1. AuSbV2O7 in C2, +1.5% biaxial strain in the (001) plane: PBEsol (remark: doubtful) hole conductivity effective mass (directional harmonic mean) 1.659 m_0
2. TiSSe in P6_3mc: PBE+D3(BJ) (remark: doubtful) D(E) averaged from about 0.2 eV below to about 0.2 eV above EF 0.267 states/eV per atom
3. monoclinic InSe, +1.5% biaxial strain in the (010) plane: PBE+D3(BJ) lowest optical phonon frequency at Γ (imaginary shown as negative) 51.61 1/cm
4. ordered AlSe0.5S0.5 in R3m: LDA hole conductivity effective mass (directional harmonic mean) 0.476 m_0
5. In-Pt-Zn compound InPtZn in Imma: PET-OMat-S (machine-learned potential) (remark: without LO-TO splitting) ω_max(Γ) 254 1/cm
6. PbCdSe2 in Cm: r2SCAN+rVV10 formation enthalpy -0.52 eV per atom
7. Fe-Co compound Fe3Co2 in I4/mmm, +1.5% biaxial strain in the (001) plane: PBEsol magnetic moment per atom 2.27 Bohr magnetons per atom
8. Mg2Cd3Hg3Se8 in P222: r²SCAN a-axis lattice constant 6.086 Å, b 6.124 Å, unit cell dimension c 12.22 Å, ρ 5.904 g cm⁻³, average nearest-neighbour interatomic distance 2.610 Å